Q: What does PBEsol give for Ag2Mo2O7 (space group P-1, no. 2) ((100) plane strained biaxially by -1%) (remark: doubtful)?
A: The harmonic mean of the directional hole effective masses is 1.597 m_e.

Task: estimate the HSE06 result for TaNbCo4 (space group P-6m2, no. 187).
Answer: density of states within about 0.4 eV of the Fermi energy 0.489 states/eV per atom, spin polarisation in the vicinity of the Fermi level 0.01 % and max. atomic spin moment m_s 2.171 μB

Q: What does PET-OMat-S (machine-learned potential) give for Cu2AgSb (space group P4/mmm, no. 123)?
A: The bulk modulus B is 94 GPa.

Task: estimate the r2SCAN result for Heusler FeCo2Ge (space group Fm-3m) (-2% biaxial strain in the (110) plane).
Answer: volumetric mass density 9.058 g cm⁻³, average distance from each atom to its closest neighbor 2.419 Å, shortest Fe nearest-neighbour distance 2.420 Å, maximum distance from Fe to its first-shell neighbors 2.476 Å and ε_zz (z normal to the (110) plane) 1.443 %

Task: estimate the MACE-MPA-0 (machine-learned potential) result for MnCo3 (space group P63/mmc, no. 194) ((0001) plane strained biaxially by -2%).
Answer: ΔE vs. the undeformed cell 9.246 meV/atom and average in-plane stress (tensile positive) -7.123 GPa

Task: estimate the r2SCAN result for MgPb3Sn2Se6 (space group P3m1, no. 156).
Answer: lattice parameter along the a axis 4.242 Å, length of lattice vector c 20.99 Å, volumetric mass density 6.892 g cm⁻³ and average distance from each atom to its closest neighbor 2.980 Å

Task: estimate the HSE06+D3(BJ) result for C7H7N5O2S (space group P-1, no. 2) (at 1.5 GPa).
Answer: calculated lowest direct band-gap energy E_dir 4.793 eV

Task: estimate the r2SCAN result for Mo6C5 (space group C2/m, no. 12).
Answer: bulk modulus B 200 GPa

Task: estimate the HSE06 result for HfPt6Al (space group Amm2).
Answer: volume per atom 15 Å3/atom

Task: estimate the r2SCAN result for GeSi2O6 (space group C222) (-1.6% biaxial strain in the (001) plane) (remark: doubtful).
Answer: harmonic mean of the directional hole effective masses 2.495 m_e

Task: estimate the GW (G0W0@HSE06) result for Ga2Si2S7 (space group C2/m, no. 12).
Answer: calculated E_gap 2.7 eV

Q: What does SevenNet-l3i5 (machine-learned potential) give for Ba2ZnO2Cl2 (space group C2/m, no. 12)?
A: The lowest zone-center optical phonon frequency (negative if imaginary) is 58.73 cm⁻¹.

Q: What does LDA give for HgSnSeTe (space group P4/mmm, no. 123) (remark: doubtful: it includes the strain energy of another functional's geometry)?
A: The ΔE (vs. Amm2 phase) is -113.4 meV/atom.

Q: What does PBEsol give for TlPbI2Br (space group Pmmm, no. 47)?
A: The harmonic mean of the directional hole effective masses is 0.313 m_e.

Task: estimate the PBEsol result for Ba3Zn2Sn4 (space group C2/m, no. 12).
Answer: bulk modulus B 40 GPa

Task: estimate the rSCAN result for Ag3AsO4 (space group P-43n, no. 218).
Answer: density of states within about 0.4 eV of the Fermi energy 0.247 states/eV per atom